First-principles data

- Ir in Fm-3m, Al-H pair (Al on Ir's site and interstitial H), 108-site supercell: r²SCAN pair separation r(Al–H) for the most stable structure identified 3.31 Å
- amorphous SiO2 with 4.1 Si-CH3 per nm², reaction Mo(CO)6 → Mo(CO)5* + CO, 1.45 nm² cell, gas at 10 Pa: transition-state theory on HSE06-D3(BJ)//r2SCAN+rVV10 (remark: r2SCAN+rVV10 missed its lab check on sticking probabilities; may include the release of crowding strain; one patch of a glass that a learned potential made; the slab may have a lower form) Arrhenius activation energy E_a with the adsorbed state as initial state, T = 250 °C 1.32 eV, log10(k/s⁻¹) from the adsorbed state at 250 °C 1.0, log10 of the reverse rate constant in s⁻¹ at 250 °C 9.1, log10 of the reactive uptake coefficient at 250 °C -10.4